LaAsO4 (lanthanum arsenate) [I4_1/amd], at 16 GPa | LDA | softest optical mode frequency at q = 0 (negative if unstable) -115.0 cm^-1 | relative permittivity εr (electronic contribution, averaged over directions) 3.773 | directionally averaged long-wavelength refractive index 1.942 | birefringence (ne − no) 0.067
SnGe2SiO8 [P2] | PBE (remark: without LO-TO splitting) | top zone-centre optical mode 774 cm^-1
NiGa2O4 (nickel gallate) [R3m], uniaxial strain ε = +2.25% along [0001] | PBE | volume per atom 10.7 Å3/atom
TiTaRuCu [F-43m] | PBE | E_f -0.18 eV atom⁻¹
L12 Cu3Ag [Pm-3m] | PET-OMat-S (machine-learned potential) | volume per atom 13.3 Å3/atom
W3MoS6Se2 [P3m1] | LDA | calculated VBM–CBM gap 0.68 eV
K3VO4 (potassium orthovanadate) [I-42m] | PBEsol | calculated Eg (direct) 3.803 eV
Fe2Co3Cu3 [P4mm] | LDA (remark: doubtful: it includes the strain energy of another functional's geometry) | E_f 0.11 eV atom⁻¹